We ran r2SCAN+rVV10, calibrated on Sn3RhPO4 in R3 and found that its IS (119Sn) is 2.67 mm/s. When TiP2S6 in Fdd2 is calculated with r2SCAN, static, by perturbation theory, the powder average of the second-order non-linear coefficient d at zero frequency is 30.02 pm/V and the largest static nonlinear optical coefficient d for parallel polarisations is 47.58 pm/V. When ScAl3O6 in P1 is calculated with HSE, the calculated smallest valence-to-conduction band separation at the same k-point is 6.02 eV. When AgSCN in C2/m is calculated with r2SCAN+D4, the lowest optical phonon frequency ω_opt(Γ) is 41 cm^-1 and the highest Γ-point phonon frequency including LO–TO splitting is 2212 cm^-1. We ran r²SCAN on Sn5Li13 in P-3m1 and found that its magnetic moment is 0.00 μB per atom. When AuSrSi in P63/mmc is calculated with r²SCAN, the abs(P(EF)) is 41 %. When HgLuSI in Pmmn is calculated with r2SCAN+D4, the volume per atom is 33.9 A^3/atom. When NbAgS2 in P63/mmc is calculated with r2SCAN+rVV10, the electron density-of-states effective mass is 1.71 m₀, the electron effective mass in the lightest direction is 0.28 m₀, the maximum directional electron effective mass is 0.58 m₀, the interband spacing to the next-higher band at the electron band edge is 1.13 eV, the density of states effective mass of holes mdh is 2.08 m₀ and the mh* along the lightest direction is 0.79 m₀. When α-lithium amide is calculated with r²SCAN, the zero-field quadrupolar resonance frequency ν_NQR for Li-7 is 0.069 MHz and the quadrupole coupling constant CQ of ⁷Li is 0.137 MHz. When KI2O5F in P21 is calculated with r2SCAN+rVV10, the magnetic moment is 0.00 μB per atom. We ran r2SCAN+rVV10 on Ni2H3AsO6 in Cm and found that its formation energy per atom is -1.25 eV/atom. When tetradymite-type Bi2Te2Se in R-3m is calculated with r2SCAN with spin-orbit coupling, the Eg (r2SCAN+SOC) is 0.19 eV and the r2SCAN topological gap is 0.19 eV. When Ta2LiNaN4 in R-3m is calculated with r²SCAN, the formation energy per atom is -1.17 eV/atom. When Na3TlF6 in P21/c is calculated with HSE, the calculated smallest valence-to-conduction band separation at the same k-point is 5.56 eV. When ZnZr2 in I4/mmm is calculated with r²SCAN, the ρph(300 K) along the best-conducting direction (r2SCAN) is 45.72 μΩ-cm, the ρ_max/ρ_min over crystal directions in r2SCAN is 1.6, the phonon-limited resistivity at 77 K from the Ziman formula (r2SCAN) is 9.67 μΩ-cm, the temperature coefficient of resistivity (TCR) due to electron-phonon scattering at 300 K, calculated with r2SCAN is 0.352 % per K, the τ_Drude (300 K, r2SCAN) is 5.6 fs and the unscreened plasma frequency ωp from the r²SCAN functional is 4.07 eV. We ran DFT-LDA on IrRhLu2 in Fm-3m and found that its theoretical density is 15.23 g/cc and its electronic density of states at the Fermi level N(EF) is 0.33 per eV per atom.